Simulation summary

Crystal  System  Theory  Remark  +3/+2 thermodynamic transition level with respect to the VBM of bixbyite In2O3 [eV]  +3/+1 thermodynamic transition level with respect to the VBM of bixbyite In2O3 [eV]
vacant O site with hydrogen introduced, located close to where amorphous Al2O3 meets the (001) face of bixbyite In2O3  5.2 Å into the amorphous Al2O3 from interface 1  TASK  one site in one model; one charge is only metastable; the passivant doesn't stay bonded at the defect; includes a wider rearrangement of the stack; the same calculation in HSE06 missed its lab check  5.57  3.03